{"compound": "Sn0.125Si0.875–Ge0.34375Si0.65625 heterointerface, (001) orientation, at the in-plane lattice constant of Si0.75Ge0.25", "method": "HSE06 + spin-orbit coupling", "electron barrier from the first layer into the second [eV]": 0.145, "hole barrier from the first layer into the second [eV]": 0.130, "computed first layer's gap [eV]": 0.721, "computed second layer's gap [eV]": 0.996}
{"compound": "trigonal ZrS2(0001)/chalcopyrite MgGeP2(110) heterojunction", "method": "r²SCAN+rVV10 with HSE06 band edges", "valence offset (film less substrate) [eV]": -0.90, "conduction offset (film less substrate) [eV]": -1.31}
{"compound": "monolayer α-In2Se3 (octahedral In down) on PtTe", "method": "r²SCAN+rVV10 with HSE06 band edges", "remark": "this method failed a lab check: a barrier's change between two contacts, against spectra", "electron barrier [eV]": -0.196, "hole barrier [eV]": 1.734}
{"compound": "Ir3Si in contact with a-ZrO2", "method": "r²SCAN with HSE06 band edges", "remark": "a learned potential made the glass; doubtful", "hole barrier [eV]": 3.274}
{"compound": "P21/m HfTe3(001) on P4/nmm WO3(001)", "method": "r²SCAN+rVV10 with HSE06 band edges", "remark": "this method failed a lab check: a barrier's change between two metals on one substrate", "electron barrier [eV]": -0.12, "hole barrier [eV]": 1.79}
{"compound": "B1 NaH(100) grown on quartz-type AlAsO4(01-12)", "method": "r²SCAN+rVV10", "shortest distance across [Å]": 1.03}
{"compound": "hexagonal Zr(0001) grown on monoclinic Y2Si2O7(110)", "method": "r²SCAN+rVV10", "remark": "this method failed a lab check: work of separation", "work of separation [J/m²]": 1.61}
{"compound": "6H-SiC(0001) with an OsO2 overlayer", "method": "r²SCAN", "interface energy [J/m²]": -2.94}
{"compound": "NbSe2/PtSe2 monolayer contact", "method": "r²SCAN+rVV10", "unrelaxed work of separation [J/m²]": 0.303, "spacing [Å]": 3.272, "work function of the contact [eV]": 5.773, "change of vacuum level on adding the sheet [eV]": -0.334}
{"compound": "4H-SiC covered by a-Zr0.8Ge0.2O2", "method": "r²SCAN with hybrid band edges", "remark": "a learned potential made the glass", "hole barrier [eV]": 2.015}
{"compound": "R-3m Bi(0001) on Fm-3m ThO2(111)", "method": "r²SCAN+rVV10 with HSE06 band edges", "remark": "this method failed a lab check: a barrier's change between two metals on one substrate", "electron barrier [eV]": 3.04, "hole barrier [eV]": 2.99}
{"compound": "hexagonal MoN(11-20) grown on trigonal Sb2Te(0001)", "method": "r²SCAN+rVV10", "work of separation [J/m²]": 1.60, "shortest distance across [Å]": 2.73, "contact potential [eV]": -0.29}
{"compound": "I solute in Pd at 600 K", "method": "r²SCAN", "free energy of segregation to grain boundaries [eV]": -0.722, "segregation energy at the deepest site [eV]": -1.029, "volume added per dissolved atom [Å³]": 7.982}
{"compound": "cubic KCl(100) grown on orthorhombic LaAsTe(101)", "method": "r²SCAN+rVV10", "work of separation [J/m²]": 0.39, "shortest distance across [Å]": 2.94, "interface dipole [eV]": -0.76}
{"compound": "Al(111) on SrF2(111) (fluorite structure)", "method": "r²SCAN+rVV10", "remark": "this method failed a lab check: a work of adhesion's change between two substrates", "work of separation [J/m²]": 0.39, "work of adhesion (at most twice the metal's surface energy) [J/m²]": 0.39, "contact angle [degrees]": 128}
{"compound": "largely disordered Ag3Y in contact with a-HfO2, with 7 interfacial O atoms per nm²", "method": "r²SCAN with HSE06 band edges", "remark": "a learned potential made the glass; doubtful", "hole barrier [eV]": 3.549}
{"compound": "crystalline W3AlN4 in contact with a-ZrO2, with 4.5 interfacial O atoms per nm²", "method": "r²SCAN", "remark": "a learned potential made the glass", "work function of the parted electrode [eV]": 5.847}
{"compound": "Al0.25Ga0.75As0.8125P0.1875–GaAs heterointerface, (001) orientation, at the in-plane lattice constant of GaAs0.8125P0.1875", "method": "HSE06 + spin-orbit coupling", "electron barrier from the first layer into the second [eV]": -0.252, "hole barrier from the first layer into the second [eV]": -0.252, "computed first layer's gap [eV]": 1.852, "computed second layer's gap [eV]": 1.348}
{"compound": "Al3Sc(111)/CrB-type VB(111)", "method": "r²SCAN+rVV10", "work of separation [J/m²]": 3.63, "work of adhesion (at most twice the metal's surface energy) [J/m²]": 3.00, "contact angle [degrees]": 0, "spacing [Å]": 1.73}
{"compound": "Rh(111)/X1 oxyorthosilicate-type La2SiO5(100)", "method": "r²SCAN+rVV10", "remark": "this method failed a lab check: a work of adhesion's change between two substrates", "work of separation [J/m²]": 1.18, "work of adhesion (at most twice the metal's surface energy) [J/m²]": 1.18, "contact angle [degrees]": 124}
{"compound": "B1 MgO(100)/trigonal Ge2Sb2Te5(0001) heterojunction", "method": "r²SCAN+rVV10 with HSE06 band edges", "valence offset (film less substrate) [eV]": -1.65, "conduction offset (film less substrate) [eV]": 4.71}
{"compound": "amorphous Al0.8Ta0.2O1.7 on Ge", "method": "r²SCAN with hybrid band edges", "remark": "a learned potential made the glass; this method failed its lab check", "electron barrier [eV]": 2.494, "hole barrier [eV]": 3.984}
{"compound": "triclinic In4Sn3O12(01-1) grown on trigonal SrMg2N2(0001)", "method": "r²SCAN+rVV10", "work of separation [J/m²]": 2.17, "shortest distance across [Å]": 1.89, "interface dipole [eV]": 1.84}
{"compound": "hexagonal NbSe2(0001) grown on rhombohedral CuGaO2(01-12)", "method": "r²SCAN+rVV10", "remark": "this method failed a lab check: work of separation", "work of separation [J/m²]": 0.54}
{"compound": "tetragonal Hf2Ge(211) grown on tetragonal Ta2Se(001)", "method": "r²SCAN+rVV10", "work of separation [J/m²]": 1.03, "shortest distance across [Å]": 2.57, "contact potential [eV]": 0.54}
{"compound": "α-CaF2(111)/trigonal La2O3(0001) heterojunction", "method": "r²SCAN+rVV10 with HSE06 band edges", "valence offset (film less substrate) [eV]": -2.53, "conduction offset (film less substrate) [eV]": 1.69}
{"compound": "trigonal NiTe2(0001) grown on cubic GaAs(111)B", "method": "r²SCAN+rVV10", "remark": "this method failed a lab check: work of separation", "work of separation [J/m²]": 0.72}
{"compound": "hexagonal WS2(0001)/cubic AlAs(110) heterojunction", "method": "r²SCAN+rVV10 with HSE06 band edges", "valence offset (film less substrate) [eV]": 0.22, "conduction offset (film less substrate) [eV]": -0.25}
{"compound": "amorphous HfO2 on Ga2AsSb", "method": "r²SCAN", "remark": "a learned potential made the glass; this method failed its lab check", "insulator density [g/cm³]": 8.912, "insulator's optical permittivity": 4.128}
{"compound": "SiGe(110) with a LaC2 overlayer", "method": "r²SCAN with HSE06 band edges", "remark": "this method failed its lab check", "electron barrier [eV]": 0.69, "hole barrier [eV]": 0.35}
{"compound": "rhombohedral KLaO2(10-14) grown on β-ZrMo2O8(001)", "method": "r²SCAN+rVV10", "work of separation [J/m²]": 0.96, "shortest distance across [Å]": 1.79, "interface dipole [eV]": -2.28}
{"compound": "Pmmn TaNi3(010) on F-43m Li2AgSb(110)", "method": "r²SCAN+rVV10", "shortest distance across [Å]": 2.39, "interface dipole [eV]": 0.69}